L12 Ni3Mn by PBE (remark: doubtful) => avg. Fermi velocity vF 2.374 10⁵ m/s
4H-Ag (space group P63/mmc), +3% shear strain between [0001] and [11-20] by r2SCAN => avg. Fermi velocity vF 13.90 10⁵ m/s, total energy per atom referenced to zero strain 0.939 meV atom⁻¹, shear stress σs 0.585 GPa
Li1 Zn1 (space group Pm-3m) by PW91 (remark: doubtful) => avg. Fermi velocity vF 10.58 10⁵ m/s
ordered EuCd0.5Zn0.5 (space group P4/mmm), at p = 3 GPa by PBEsol => avg. Fermi velocity vF 2.066 10⁵ m/s, max. atomic spin moment ms 6.548 Bohr magnetons
B1 N2 Ni1 (space group P-6m2) by LDA (remark: doubtful) => avg. Fermi velocity vF 3.768 10⁵ m/s
InGaNSb (space group R3m), +0.8% biaxial strain in the (10-10) plane by PBE (remark: doubtful) => avg. Fermi velocity vF 4.056 10⁵ m/s, total energy per atom referenced to zero strain 0.705 meV atom⁻¹
Ca1 Ge2 Sn1 (space group P4/mmm) by r2SCAN (remark: doubtful) => avg. Fermi velocity vF 7.114 10⁵ m/s
Ag3 Ni1 (space group Pm-3m) by rSCAN => avg. Fermi velocity vF 5.487 10⁵ m/s
In1 S1 (space group P6_3mc) by PBEsol => avg. Fermi velocity vF 4.315 10⁵ m/s, relative energy vs. the I4/mcm polymorph 145.5 meV atom⁻¹
Ru3Sb (space group Pm-3m) by PBE (remark: doubtful) => avg. Fermi velocity vF 2.174 10⁵ m/s
CsCl-type LiAg (space group Pm-3m) by revPBE+D3(BJ) (remark: doubtful) => avg. Fermi velocity vF 10.33 10⁵ m/s
Al1 Tl3 (space group P-6m2), at p = 1 GPa by LDA => avg. Fermi velocity vF 8.867 10⁵ m/s